Simulation summary

| compound | space group | method | result |
|---|---|---|---|
| indium orthovanadate | Pnc2 | r2SCAN shifted to the HSE06 gap | refractive index n_a at 589 nm 2.48; real part of the refractive index for E ∥ b at 589 nm 2.48; refractive index for 589 nm light polarised parallel to the c-axis 2.25 |
| C5H3BrN2S | P21/c | r2SCAN+rVV10 shifted to the HSE06 gap | refractive index n for 589 nm light polarised nearly normal to the b–c plane 1.71; 589 nm refractive index for polarization 7° off the c-axis 2.00; real part of the refractive index for E ∥ b at 589 nm 2.23 |